## V3Te4 (C2/m), dilute solid solution of chromium
DFT-r2SCAN results
remark: it replaces V; with a chemical potential of -0.92 eV for the replaced atom
solution energy referenced to the solute's elemental chemical potential: -0.68 eV

## alpha-MoSi2 (I4/mmm), dilute Ti solute
DFT-r2SCAN results
remark: it replaces Mo; with a chemical potential of -1.41 eV for the replaced atom
solution energy referenced to the solute's elemental chemical potential: -0.86 eV

## V3GeC (Cmcm), dilute solid solution of aluminum
DFT-r2SCAN results
remark: it replaces Ge; with a chemical potential of -0.7 eV for the replaced atom
solution energy referenced to the solute's elemental chemical potential: -0.20 eV

## Fe2Zr4N (Fd-3m), dilute solid solution of tantalum
DFT-r2SCAN results
remark: it replaces Zr; with a chemical potential of 0.0 eV for the replaced atom
solution energy referenced to the solute's elemental chemical potential: -0.49 eV

## Ti2Ge3Si (Pmma), dilute solid solution of vanadium
DFT-r2SCAN results
remark: it replaces Ti; with a chemical potential of -1.33 eV for the replaced atom
solution energy referenced to the solute's elemental chemical potential: -0.07 eV

## Cr3Sr2As2O2 (I4/mmm), dilute solid solution of cobalt
DFT-r2SCAN results
remark: it replaces Cr; with a chemical potential of -0.24 eV for the replaced atom
solution energy referenced to the solute's elemental chemical potential: 0.16 eV

## Ti3B4 (Immm), dilute solid solution of aluminum
DFT-r2SCAN results
remark: it replaces Ti; with a chemical potential of -0.26 eV for the replaced atom
solution energy referenced to the solute's elemental chemical potential: 1.55 eV

## Co2B (dicobalt boride) (I4/mcm), dilute O substitutional on B
DFT-r2SCAN results
remark: with a chemical potential of -0.57 eV for the replaced atom
solution energy referenced to the solute's elemental chemical potential: 1.27 eV

## CaIr3Si7 (R-3c), dilute Co solute
DFT-r2SCAN results
remark: it replaces Ir; with a chemical potential of -2.0 eV for the replaced atom
solution energy referenced to the solute's elemental chemical potential: -0.63 eV

## Ni3P-type Ta3Ge, dilute solid solution of phosphorus
DFT-r2SCAN results
remark: it replaces Ge; with a chemical potential of -1.24 eV for the replaced atom
solution energy referenced to the solute's elemental chemical potential: -2.59 eV

## Ir3Si (I4/mcm), dilute solid solution of phosphorus
DFT-r2SCAN results
remark: it replaces Si; with a chemical potential of -1.7 eV for the replaced atom
solution energy referenced to the solute's elemental chemical potential: -0.89 eV

## In4La3Ge (I4/mcm), dilute solid solution of strontium
DFT-r2SCAN results
remark: it replaces La; with a chemical potential of -1.04 eV for the replaced atom
solution energy referenced to the solute's elemental chemical potential: -0.18 eV

## CaGa4 (C2/m), dilute Al solute
DFT-r2SCAN results
remark: it replaces Ga; with a chemical potential of -0.17 eV for the replaced atom
solution energy referenced to the solute's elemental chemical potential: -0.07 eV

## FeB-type titanium monosilicide (Pnma), dilute solid solution of scandium
DFT-r2SCAN results
remark: it replaces Ti; with a chemical potential of -1.54 eV for the replaced atom
solution energy referenced to the solute's elemental chemical potential: -1.30 eV

## VTiN2 (P4/mmm), dilute solid solution of copper
DFT-r2SCAN results
remark: it replaces V; with a chemical potential of -1.68 eV for the replaced atom
solution energy referenced to the solute's elemental chemical potential: 1.59 eV

## η-Sn4Au (Ccce), dilute solid solution of calcium
DFT-r2SCAN results
remark: it replaces Sn; with a chemical potential of 0.0 eV for the replaced atom
solution energy referenced to the solute's elemental chemical potential: -1.71 eV

## bct indium metal, dilute solid solution of platinum
DFT-r2SCAN results
remark: it replaces In
solution energy referenced to the solute's elemental chemical potential: -0.34 eV
solution energy at the solubility limit: 1.52 eV
solute misfit volume: -20.1 Å³ per solute atom

## IrO2 (iridium dioxide) (P4_2/mnm), dilute solid solution of sulfur
DFT-r2SCAN results
remark: it replaces O; with a chemical potential of -1.42 eV for the replaced atom
solution energy referenced to the solute's elemental chemical potential: 0.95 eV

## rock-salt praseodymium monoarsenide, dilute solid solution of copper
r2SCAN+rVV10 results
remark: it replaces As; with a chemical potential of -3.55 eV for the replaced atom
solution energy referenced to the solute's elemental chemical potential: 0.15 eV

## Y5Si4 (Pnma), dilute solid solution of titanium
DFT-r2SCAN results
remark: it replaces Y; with a chemical potential of -0.44 eV for the replaced atom
solution energy referenced to the solute's elemental chemical potential: -0.24 eV

## Al7Cu2Co (P4/mnc), dilute solid solution of manganese
DFT-r2SCAN results
remark: it replaces Co; with a chemical potential of -1.28 eV for the replaced atom
solution energy referenced to the solute's elemental chemical potential: -0.39 eV

## Au (Fm-3m), dilute Sc solute
DFT-r2SCAN results
remark: it replaces Au
solution energy referenced to the solute's elemental chemical potential: -2.55 eV
solution energy at the solubility limit: 0.37 eV
solute misfit volume: 1.8 Å³ per solute atom
strongest solute–vacancy binding energy among neighboring sites: -0.10 eV

## Ni2BaSi (Pmmn), dilute solid solution of selenium
DFT-r2SCAN results
remark: it replaces Si; with a chemical potential of -1.82 eV for the replaced atom
solution energy referenced to the solute's elemental chemical potential: -1.72 eV

## L21 FeCo2Ge, dilute solid solution of barium
DFT-r2SCAN results
remark: it replaces Fe; with a chemical potential of -0.61 eV for the replaced atom
solution energy referenced to the solute's elemental chemical potential: 5.29 eV

## A15 V3Si (Pm-3n), dilute Mg solute
DFT-r2SCAN results
remark: it replaces V; with a chemical potential of -0.28 eV for the replaced atom
solution energy referenced to the solute's elemental chemical potential: 1.42 eV

## Ti4GeSi3 (P2_1/m), dilute solid solution of cobalt
DFT-r2SCAN results
remark: it replaces Ge; with a chemical potential of 0.0 eV for the replaced atom
solution energy referenced to the solute's elemental chemical potential: 0.97 eV

## C15 TiCo2 (Fd-3m), dilute Ni solute
DFT-r2SCAN results
remark: it replaces Ti; with a chemical potential of -0.82 eV for the replaced atom
solution energy referenced to the solute's elemental chemical potential: -0.33 eV

## D022 titanium trialuminide, dilute solid solution of nickel
DFT-r2SCAN results
remark: it replaces Ti; with a chemical potential of -1.72 eV for the replaced atom
solution energy referenced to the solute's elemental chemical potential: -0.42 eV

## Nb2CS MAX phase, dilute solid solution of tin
DFT-r2SCAN results
remark: it replaces S; with a chemical potential of -2.07 eV for the replaced atom
solution energy referenced to the solute's elemental chemical potential: 1.30 eV

## Pd21Mn11 (P4/mmm), dilute solid solution of copper
DFT-r2SCAN results
remark: it replaces Pd; with a chemical potential of -0.24 eV for the replaced atom
solution energy referenced to the solute's elemental chemical potential: -0.35 eV

## NbP (I41md), dilute Cu solute
DFT-r2SCAN results
remark: it replaces Nb; with a chemical potential of -2.11 eV for the replaced atom
solution energy referenced to the solute's elemental chemical potential: 2.00 eV

## L12 CuNi3, dilute solid solution of silicon
DFT-r2SCAN results
remark: it replaces Cu; with a chemical potential of 0.0 eV for the replaced atom
solution energy referenced to the solute's elemental chemical potential: -1.86 eV